Computed values

Compound	Case	Method	Remark	Result
N-on-O substitutional defect near the amorphous HfO2/amorphous InGaZn4O7 heterointerface	4.0 Å from interface 2 in a-InGaZn4O7, coordinated by 1 Ga and 2 Zn	DFT (r2SCAN)	one site in one model; the glass itself may hold the carrier; not converged with the cell's size; the same calculation in HSE06 missed its lab check	thermodynamic transition level ε(+2/0) relative to the valence band maximum of amorphous InGaZn4O7 1.00 eV; thermodynamic transition level ε(0/-1) relative to the valence band maximum of amorphous InGaZn4O7 1.28 eV
N on O's site near the interface of amorphous Al2O3 on amorphous InGaZn4O7	2.3 Å into the amorphous Al2O3 from interface 1, at a site bonded to 4 Al	TASK	one site in one model; a metastable level in HSE06; includes a wider rearrangement of the stack; not converged with the cell's size; its depth differs with its charge; the same calculation in HSE06 missed its lab check	thermodynamic transition level ε(+3/+2) relative to the valence band maximum of amorphous InGaZn4O7 1.02 eV